DFT results

compound, symmetry, system, theory, oxygen-17 quadrupole coupling constant (QCC) [MHz], spin density integrated over the atom's Voronoi cell [electrons]
bixbyite In2O3, Ia-3, "Fe on In's site, charge +1, spin 2, on the In site with 6 O at a mean 2.19 Å, about C2 symmetry, nucleus: O with 1 Fe at 2.03 Å and 3 In at 2.17 to 2.24 Å, 2.03 Å from the atom with the most spin, mean of 2 alike", r2SCAN on HSE06 geometries, -2.72, 0.001